Computed values

compound; symmetry; method; remark; energy of mixing from VSe2H and VS2H in the R3m structure [meV/atom]
V2Se3SH2; Pm; HSE12; doubtful: it includes the strain energy of another functional's geometry; -0.601